DFT results

PdPtSi2 [P2_1/m]; r²SCAN; K0 175 GPa
Tl3PuBr8 [C222]; r2SCAN+rVV10; saturation magnetic polarisation Js 0.11 T; P(EF) 37 %